Crystal & Symmetry & Case & experiment & Theory & Remark & Result \\
\hline
intermetallic CuAgNiSn$_{2}$ & No. 156 & - & - & DFT-PBEsol & - & density of states within about 0.2 eV of the Fermi level 0.329 states/eV per atom \\
PuTe & Pm-3m & - & - & vdW-DF2 & - & density of states within about 0.2 eV of the Fermi level 1.326 states/eV per atom; mean Fermi velocity 1.467 10⁵ m/s; spin polarisation near the Fermi level 95.73 %; shear modulus (Hill average) 21.06 GPa; Young's modulus (Hill average) 54.46 GPa; elastic constant C11 81.62 GPa \\
intermetallic VCr$_{4}$Mo$_{2}$ & No. 166 & - & - & DFT-r2SCAN & - & density of states within about 0.2 eV of the Fermi level 0.548 states/eV per atom \\
cobalt boride Co$_{2}$B$_{3}$ & No. 194 & - & - & TPSS & - & density of states within about 0.2 eV of the Fermi level 0.469 states/eV per atom \\
Pd6InSb & P4/mmm & - & - & DFT-PBEsol & - & density of states within about 0.2 eV of the Fermi level 0.327 states/eV per atom \\
Y3C2 & R-3m & at 5 GPa & - & SG4 & - & density of states within about 0.2 eV of the Fermi level 0.445 states/eV per atom \\
hafnium manganese phosphide HfMn$_{2}$P$_{2}$ & No. 139 & - & - & rSCAN & - & density of states within about 0.2 eV of the Fermi level 0.649 states/eV per atom \\
intermetallic Ni$_{3}$Au$_{2}$AgPb$_{2}$ & No. 38 & - & - & DFT-r2SCAN & doubtful: the average over energy may be far from the value at the Fermi level itself, and can even change the other way & density of states within about 0.2 eV of the Fermi level 0.548 states/eV per atom \\
intermetallic Cu$_{3}$Al$_{5}$ & No. 47 & - & - & MS-PBEl & - & density of states within about 0.2 eV of the Fermi level 0.340 states/eV per atom \\
intermetallic MnFePtNi$_{5}$ & No. 38 & lattice parameters set to MnFeCoNi$_{5}$ values & - & DFT-r2SCAN & - & density of states within about 0.2 eV of the Fermi level 0.435 states/eV per atom; spin polarisation near the Fermi level -37.64 %; shear modulus (Hill average) 123.1 GPa; Young's modulus (Hill average) 320.7 GPa; largest spin moment on one atom 3.613 μB; Poisson's ratio (Hill average) 0.303 \\
intermetallic BaYAg$_{4}$ & No. 216 & lattice parameters set to BaYPt$_{4}$ values & - & MS2 & - & density of states within about 0.2 eV of the Fermi level 0.728 states/eV per atom \\
intermetallic Fe$_{3}$Al & No. 139 & -1% (001) biaxial strain & unstrained Fe3Al (DO3, Fm-3m): ordered moment 2.16 μB (for Fe, 298 K, Fe_II site (8 Fe neighbours), spin moment, neutron diffraction) & OFR2 & - & density of states within about 0.2 eV of the Fermi level 0.820 states/eV per atom; spin polarisation near the Fermi level -55.23 %; largest spin moment on one atom 2.337 μB \\
Bi-IV & - & +4.5% [001] uniaxial strain & - & DFT-r2SCAN & doubtful & density of states within about 0.2 eV of the Fermi level 0.573 states/eV per atom \\
intermetallic Co$_{4}$Rh$_{5}$Zn & No. 123 & -1% [100] uniaxial strain & - & DFT-PBEsol & - & density of states within about 0.2 eV of the Fermi level 1.510 states/eV per atom; spin polarisation near the Fermi level -0.63 %; largest spin moment on one atom 1.479 μB; energy relative to the unstrained cell 1.146 meV/atom; uniaxial stress, positive in tension -2.946 GPa \\
Ga$_{2}$Co$_{2}$Ir$_{2}$MnHf & No. 115 & - & - & DFT-PBEsol & - & density of states within about 0.2 eV of the Fermi level 0.235 states/eV per atom; spin polarisation near the Fermi level 60.98 %; largest spin moment on one atom 3.054 μB; magnetocrystalline anisotropy (positive for an easy axis) -0.102 meV/atom; magnetocrystalline anisotropy per volume (positive for an easy axis) -1.211 MJ/m³; orbital moment of the most magnetic element 0.055 μB \\
Ti3VCrN5 & R3m & +2% biaxial strain in the (0001) plane, other dimensions held & - & MGGAC & - & density of states within about 0.2 eV of the Fermi level 0.453 states/eV per atom; spin polarisation near the Fermi level 8.23 %; largest spin moment on one atom 2.528 μB \\
Ti2Co2Pd2GaAl & P-4m2 & on the lattice of Mn2Co2Pd2GaAl & - & DFT-r2SCAN & - & density of states within about 0.2 eV of the Fermi level 0.346 states/eV per atom; spin polarisation near the Fermi level 45.17 %; largest spin moment on one atom 1.577 μB \\
TaRuCoGa & F-43m & -1% biaxial strain in the (111) plane & - & PBEsol+SOC & - & density of states within about 0.2 eV of the Fermi level 0.556 states/eV per atom; largest spin moment on one atom 0.760 μB; largest orbital moment on one atom, in size 0.036 μB \\
intermetallic La$_{2}$Ni$_{2}$Au & No. 65 & -2.4% (001) biaxial strain & - & DFT-r2SCAN & - & density of states within about 0.2 eV of the Fermi level 0.768 states/eV per atom; energy relative to the unstrained cell 9.441 meV/atom; mean in-plane stress, positive in tension -3.045 GPa \\
Zn3N2 & Fmmm & - & - & r2SCAN+D4 & - & density of states within about 0.2 eV of the Fermi level 0.061 states/eV per atom \\
La$_{3}$GeN$_{2}$ & No. 139 & - & - & DFT-PBEsol & - & density of states within about 0.2 eV of the Fermi level 0.670 states/eV per atom \\
intermetallic BaLa$_{2}$Ir & No. 166 & (0001) plane strained biaxially by +1%, remaining dimensions unchanged & - & DFT-PBEsol & - & density of states within about 0.2 eV of the Fermi level 0.906 states/eV per atom; mean Fermi velocity 2.949 10⁵ m/s; energy relative to the unstrained cell 1.705 meV/atom; mean in-plane stress, positive in tension 0.662 GPa \\
omega-Ti & - & [11-20]–[1-100] shear strain: +1.2% & - & r2SCAN+rVV10 & - & density of states within about 0.2 eV of the Fermi level 0.833 states/eV per atom; mean Fermi velocity 2.160 10⁵ m/s \\
TaCoNi2 & Amm2 & - & - & DFT-PBEsol & - & density of states within about 0.2 eV of the Fermi level 0.400 states/eV per atom \\